Calculated properties

Crystal & Case & Theory & Remark & Calculated energy gap of the pure host crystal [eV] \\
\hline
GaN (hexagonal, P63mc) with 6.25% Sn occupancy on the N site (2.7×10²¹ cm⁻³) & neutral dopants on a regular lattice, r2SCAN cell of the dopant-free crystal, SOC off & LAK on r2SCAN geometries & not checked against measurements & 2.704 \\